formula; space group; case; method; remark; result
bare (10-10) face of GaN; -; "Cl atom (in AlCl2; bonded to Al, and to Ga of the surface) of reacted AlCl3 (split into AlCl2 (on Ga and N) and Cl (on Ga)), coverage = 1.01/nm2"; HSE06 ΔSCF on r²SCAN+rVV10 geometries; "not checked against measurements; other products may be lower"; chemical shift ΔEb of the chlorine 2p3/2 binding energy relative to chlorine bonded to aluminum in AlCl3 vapour -1.86 eV
the reaction AlH(CH3)2* → AlH(CH3)* + CH3* on Al/Ir-terminated IrAl(110) precovered with 15.6 Ir per nm²; -; 1.02 nm² cell; optB88-vdW//rev-vdW-DF2; "the same calculation in rev-vdW-DF2 missed its lab check on clean surfaces' barriers; a bond is so stretched that an adsorbate may be little more than its pieces; an adsorbed state may be short-lived; further bonds break past the saddle"; reverse Ea relative to isolated adsorbed products 1.22 eV
tungsten (W); Im-3m; [0-11]-oriented step edge, as found on vicinal surfaces inclined toward (100), on the (211) face, single-layer height, without reconstruction; LDA on rescaled PBEsol geometries; "the same calculation in r2SCAN+rVV10 missed its lab check; depends on the convention for the terraces' area, here their perpendicular projection"; step formation energy β per unit length extrapolated to infinite terrace width from 4.6–15.5 Å wide terraces 151.2 meV/Å
hexagonal lanthana; -; F–vacancy defect pair (F_O–v_La), charge -3, spin 1/2, on the O site with 4 La at a mean 2.39 Å, about Cs symmetry, nucleus: La with 6 O at 2.38 to 2.73 Å and 1 F at 2.48 Å, with the most spin, mean of 2 alike; r²SCAN on HSE06 geometries; "hardly checked against measurements for such a metal; the orbital term is left out, and may be large; the isotropic part lacks core polarization"; "isotropic hyperfine constant a_iso of ¹³⁹La -2.34 MHz; anisotropic ¹³⁹La hyperfine coupling constant b (A∥ = a + 2b) 5.46 MHz"
sapphire (aluminum oxide); -; C–Ga defect pair (C_Al–Ga_Al), charge +2, spin 1/2, about C1 symmetry, nucleus: Ga with 5 O at 1.81 to 2.12 Å, part of the defect, 4.26 Å from the atom with the most spin; DD-PBE0 on HSE06 geometries; -; "⁶⁹Ga quadrupolar coupling constant CQ 32.1 MHz; Voronoi spin population of the atom 0.000 electrons"
the gas-phase protolysis TaH3Cp2 + N2H4 → TaH2(NH2NH)Cp2 + H2; -; -; PW6B95-D3(BJ)//ωB97X-D3(BJ); "the same calculation in ωB97M-V missed its lab check on activation energies; part of the path wasn't followed, so the barrier may be higher"; enthalpic barrier at 298 K from infinitely separated reactants along the singlet reaction path 182.1 kJ/mol
pristine Ir(111); -; "band of the C-C stretch of CH bonded to two C and Ru (mixed with the bend of CH bonded to two C and Ru; the lower in wavenumber of 2 such; 5 modes per cell) at the reacting site after the step Ru(EtCp)2 → C14H17Ru* + H* (Ru(EtCp)2 dissociates at a C-H bond of an ethyl's CH3), slab model with a cell area of 1.0 nm²"; rev-vdW-DF2; "such values missed their lab check in r2SCAN+rVV10; the product may have lower forms"; intensity-weighted mean harmonic frequency 1354 cm⁻¹
glassy GeSe2; -; reaction Se-Se + CH3OH → Se-OCH3 + H-Se of one molecule with one Se-Se bond, at one 2.36 Å bond picked for a low transition state, with the attacked Se bonded to 1 Ge and 1 Se, and the leaving Se to 1 Se and 1 Ge at an angle of 101° to the bond; transition-state theory on r²SCAN+rVV10; "not checked against measurements; a learned potential made the glass; a higher saddle may lie on the way; no tunnelling or back reaction"; log₁₀ A (pre-exponential factor A in s⁻¹, with zero-point correction, 900 °C) 12.4
α-cristobalite SiO2(101) with 4.9 Q3 silanols (single Si-OH) per nm²; -; "reaction O-Cu(dmap)* + H2 → O-CuH* + Hdmap (co-reactant's ligand exchange; following O-H* + Cu(dmap)2 → O-Cu(dmap)* + Hdmap; the grafted Cu is bonded to one O and one OH of the surface; dmap = 1-dimethylamino-2-propoxo), 1.63 nm² simulation cell"; ωB97M-V//r²SCAN+rVV10 with a CCSD(T) cluster correction; "r2SCAN+rVV10 missed its lab check on barriers; the reference surface relaxed to a lower form"; "activation barrier relative to the adsorbed state 1.38 eV; energy of the transition state above the separated reactants 1.32 eV"
Ru(CO)4(a) → Ru(CO)3(a) + CO(a), RuAl(110), Al/Ru termination; -; -; r²SCAN+rVV10//rev-vdW-DF2; "this method puts whole depositions too far uphill; a bond is so stretched that an adsorbate may be little more than its pieces; a ligand is bound by another atom than usual; the slab's lower magnetic state isn't used"; reaction energy relative to isolated adsorbed species, without coadsorbate interactions 0.25 eV
PbSe; Fm-3m; (111) surface, 17.8 Å slab, with a stepped cut in a cell of 4.37 × 7.57 Å, for the Se atom 1.45 Å below the outermost atom; r²SCAN; may depend on the slab's thickness; "partial charge from Bader analysis -0.87 e; nearest Se–Pb separation 2.745 Å"
a-In–Ga–Zn–O with cation ratio In:Ga:Zn = 1:3:6; -; "O atom (bonded to 1 Ga and 2 Zn; 2.76 Å from the defect) at interstitial H (charge -1; as H on metal; nearest metals Zn at 1.7 Å, Ga at 1.9 Å, Ga at 2.8 Å, In at 2.8 Å and Zn at 2.9 Å)"; r²SCAN; "not checked against measurements; a learned potential made the glass; usually not the lowest form at this charge; without the cell's charged background, about 0.2 eV higher per unit of positive charge; with the core hole its sign may differ"; "initial-state oxygen 1s core-electron binding energy minus its mean value in the film without defects -0.37 eV; initial-state chemical shift of the O 1s XPS binding energy from the same atom's defect-free value -0.12 eV"
c-silicon; -; substitutional Au dopant complexed with vanadium at an interstitial site, global-minimum configuration found for each charge state; DD-r²SCAN; the spin is unsure; "lowest eigenvalue of the elastic dipole tensor in charge state +1, with the Fermi level at the VBM (positive for lattice expansion) 3.5 eV; middle eigenvalue of the elastic dipole tensor, charge state +1, EF at the valence band maximum (positive for lattice expansion) 3.5 eV; P1 in the +1 charge state for EF = Ev (elastic dipole principal values ordered P1 ≥ P2 ≥ P3, positive for dilatation of the crystal) 11.8 eV"
a-GaZnO (Ga:Zn = 1:2); -; O atom (neighbours Zn at 1.86 Å (which has 3 O), Zn at 1.95 Å (4 O), Zn at 1.96 Å (4 O), Zn at 2.08 Å (4 O)), sample 6, generated by quenching, no defect introduced, smeared by 1 eV, energy axis anchored to the peak position measured for ZnO; r²SCAN with half a core hole; "not checked against measurements; a learned potential made the glass"; "O K-edge σ_abs at peak 1 of 3 1.26 Mb; cross section at the 2nd of 3 maxima in the O K-edge NEXAFS 0.97 Mb; O K-edge NEXAFS cross section at the 3rd of 3 maxima 0.55 Mb"
Si2Cl6* → 2 SiCl3* step on the Si-terminated NbSi2(10-12) surface at a precoverage of 6.5 CH3 per nm²; -; periodic surface cell of 1.53 square nanometres; RPBE//rev-vdW-DF2; "the surface itself rearranges; the layer rearranges into a higher form than its reference, and a lower one may exist; may include a further rebuilding of the surface; any barrier to entering the layer is left out; further bonds break past the saddle"; ETS relative to the gas-phase reactant 3.79 eV
tungsten diselenide (WSe2); -; W primary knock-on atom (PKA), 2H polytype, 6-fold Se-coordinated, 150-atom supercell at 0 K, r2SCAN+rVV10 lattice constants, recoil along [1 -0.71 -0.29 -0.73], 24° from the nearest bond direction, impact parameter 1.0 Å to the Se atom 2.3 Å ahead, single trajectory at a 27.1 eV recoil; r²SCAN molecular dynamics; -; "PKA displacement at t = 95.34 fs 2.78 Å; PKA displacement at t = 140.98 fs 3.51 Å; PKA displacement at t = 209.9 fs 3.99 Å; PKA displacement at t = 317.77 fs 4.27 Å; PKA displacement at t = 469.7 fs 3.80 Å; PKA displacement at t = 709.7 fs 3.89 Å"
OH⁻ attack on Si(SiH3)3–Cl (molecular model of silicon after a halogen etch) in water with rupture of the Si–Cl bond; -; 4 additional explicit water molecules, 1 M etchant, direct pathway without an adduct, not the lowest path found; ωB97M-V/C-PCM//B3LYP-D4; "this method missed its lab check; rough, as a constrained structure stands in for a saddle"; effective activation Gibbs energy at 25 °C (maximum rise above the lowest preceding minimum, reactants included) 33.9 kJ/mol
interstitial B at the coincidence interface of tetragonal WSi2(110) with N-terminated TiN(111); -; one solute atom per 0.71 nm², matched at 4:9 surface cells, rotated by 0.2°, TiN strained by 1.2% and 0.4%; r²SCAN; "not checked against measurements; an idealized interface, with no sites tried inside the TiN"; E_seg,min (bulk interstitial reference in WSi2, negative = bound) -2.51 eV
gaseous W(CH3)3(NH2)3; -; -; ωB97X-D3(BJ); -; permanent electric dipole moment (μ) 2.34 D
monocation [Cu(C9H6NO)(H2O)4]⁺ in water solution; -; "octahedral, doublet, ligand bound by 1 phenolic O and 1 ring N; ligand, in any protonation state: 8-hydroxyquinolinate"; B3LYP-D4/C-PCM with no outer waters; -; "Cu–O(phenolic) bond length 1.955 Å; r(Cu–N_ring) 1.996 Å; distance from Cu to the nearest coordinated water oxygen 2.055 Å; d_max(Cu–OH2) 2.440 Å"
amorphous In-Ga-Zn oxide (In:Ga:Zn = 3:2:1); -; "O atom (bonded to 2 In, 1 Ga and 1 Zn; 3.26 Å from the defect) at an O vacancy (charge +2; the missing O was bonded to 1 In, 1 Ga and 1 Zn; nearest metals In at 2.2 Å, Ga at 2.5 Å, Zn at 2.7 Å, Zn at 2.7 Å and In at 3.5 Å)"; r²SCAN; "not checked against measurements; a learned potential made the glass; without the cell's charged background, about 0.2 eV higher per unit of positive charge; with the core hole its sign may differ"; "initial-state oxygen 1s core-electron binding energy minus its mean value in the film without defects 0.69 eV; initial-state chemical shift of the O 1s XPS binding energy from the same atom's defect-free value 0.07 eV"
the gas-phase ligand exchange Pt(CH3)2(cod) + Al(N(CH3)2)3 → Pt(N(CH3)2)(CH3)(cod) + Al(N(CH3)2)2(CH3); -; cod: 1,5-cyclooctadiene; PW6B95-D3(BJ) on a saddle from the learned potential OrbMol-v2; "not checked against measurements; DFT didn't confirm this saddle"; singlet TS electronic energy with respect to the isolated reactants -8.6 kJ/mol
hydrogen at the [1-10] tilt Σ11 (113) symmetric coincidence-site-lattice grain boundary in FCC Ag; -; one segregated atom for every 0.70 nm² of boundary; r²SCAN; this method missed its lab check; energy change on moving the solute from an interstitial site in bulk Ag to the most stable segregation site -0.08 eV
aluminum arsenide (AlAs); F-43m; V_Al at the Al core of the 90° Shockley partial dislocation, Burgers vector 1/6⟨112⟩, line along ⟨110⟩, glide plane (111), core structure: glide set, with the double-period reconstruction, one defect per 16.1 Å of line; dielectric-dependent r²SCAN hybrid on r²SCAN geometries; "the same calculation in r2SCAN missed its lab check in Si; includes the potential of a charged line, which depends on the cell"; Eb to the dislocation (Eb > 0 attractive), EF at midgap, q_core = +1, q_bulk = -2 3.45 eV
Cl abstraction from adsorbed Al(CH3CH(CH2)CH3)3Cl, yielding Al(CH3CH(CH2)CH3)3* + Cl*, on the Al-terminated (110) surface of D023 ZrAl3; -; -; optB88-vdW//rev-vdW-DF2; "the same calculation in rev-vdW-DF2 missed its lab check; a reactant or product has no intact minimum"; activation energy from the adsorbed reactant 0.37 eV
O vacancy with added 2 H near the interface of SiO2 on the polar faces of 4H-SiC (model 3); -; 0.8 Å into a-SiO2 from interface 1, SiO2/4H-SiC(0001) (Si face); HSE06; "one site in one model; not checked against measurements"; "binding energy (positive if bound) relative to 2 separate atoms of interstitial H 5.0 Å into the amorphous SiO2 (Fermi level at the VBM of 4H-SiC) 1.42 eV; binding energy (positive if bound) relative to 2 separate atoms of interstitial H 5.0 Å into the amorphous SiO2 (Fermi level at mid-gap of 4H-SiC) 2.81 eV; binding energy (positive if bound) relative to 2 separate atoms of interstitial H 5.0 Å into the amorphous SiO2 (Fermi level at the CBM of 4H-SiC) 1.67 eV"
4H-SiC (P63mc) with Cd on 6.25% of the Si sites (3.0×10²¹ cm⁻³); -; periodic array of neutral dopants, site beside 4 C (hexagonal), at the undoped r2SCAN lattice, site symmetry 3m, no spin-orbit coupling; TASK on r²SCAN geometries; "not checked against measurements; another form is close in energy, and other methods may prefer it; the conduction band edge is ill-defined"; "ΔE on doping of the lowest split CBM level (minority spin) 0.012 eV; spectral weight carried by the lowest level split from the bottom of the conduction band, for minority spin 22 %; dopant-induced shift ΔE of the second-lowest sublevel of the minority-spin conduction-band edge 0.230 eV; 2nd-lowest Ec sublevel spectral weight (minority spin) 31 %; ΔE on doping of the third-lowest level into which the CB edge splits, minority spin 0.631 eV; spectral weight of the third-lowest CBM-derived level (minority spin) 26 %"
a-In–Ga–Zn–O with cation ratio In:Ga:Zn = 5:1:6; -; "O atom (bonded to 2 In and 1 Zn; 3.27 Å from the defect) at interstitial H (charge -1; as a hydroxyl; nearest metals Zn at 2.4 Å, Zn at 2.4 Å, In at 2.6 Å, In at 2.7 Å and Ga at 3.1 Å)"; HSE06 on r²SCAN geometries; "such values missed their lab check; a learned potential made the glass; it may ionize in a larger cell; metals trap two of the electrons, and in HSE06 such forms are almost never as stable as charge +1; the sign means little, as η is near 1"; ¹⁷O quadrupole coupling constant (C_Q) 4.01 MHz
a-ZrO2/a-Al2O3 stack; -; "Al atom (bonded to 4 O at 1.76 to 1.95 Å and 1 Zr at 3.20 Å; 1.8 Å from the defect's centre; 1.0 Å into the amorphous Al2O3 from the interface) at an O vacancy (charge +1; spin moment 1 μB; 0.5 Å into the amorphous Al2O3 from the interface) in a stack"; HSE06; one small model of the interface; ground-state IAO charge of Al 1.03 e
α-AlF3(01-12) with one extra AlF3 formula unit; -; ligand transfer F* + Zn(CH3)2 → CH3* + ZnF(CH3), which hands CH3 to the added Al atom (originally bonded to 5 F), in-plane supercell area: 1.92 nm2; ωB97M-V//r²SCAN+rVV10; not checked against measurements; "energy of the most stable bound state found, relative to the separated reactants -1.77 eV; reaction energy from the most stable bound state found to the separated products 2.42 eV"
the aqueous conversion of [Fe(C5H7O2)(OH)(H2O)2] (distorted trigonal bipyramidal, quintet, ligand bound by 2 carbonyl O) to [Fe(C5H7O2)(OH)(H2O)] (tetrahedral, quintet, ligand bound by 2 carbonyl O); -; "balanced by liquid water; ligand, in any protonation state: acetylacetonate"; r²SCAN-D4/SMD//B3LYP-D4 with no outer waters; not checked against measurements; standard Gibbs free energy change at 25 °C -2.2 kJ/mol
cubic gallium antimonide; -; Mg at an interstitial site (Mg_i), q = +2, defect density 1×10²⁰ cm⁻³, without phonon-carrier scattering; PBEsol (partly with r²SCAN force constants) + T-matrix and Boltzmann transport; "the same calculation in r2SCAN missed its lab check on dopants that give free carriers; the defect's scattering is probably a little low; the host's gap nearly or wholly closes in this functional"; "average phonon-defect scattering rate at 0.5 THz due to force-constant changes only 0.0090 ns⁻¹; average phonon-defect scattering rate at 1 THz due to force-constant changes only 0.47 ns⁻¹; average phonon-defect scattering rate at 1.5 THz due to force-constant changes only 22 ns⁻¹; average phonon-defect scattering rate at 2 THz due to force-constant changes only 41 ns⁻¹; average phonon-defect scattering rate at 3 THz due to force-constant changes only 33 ns⁻¹"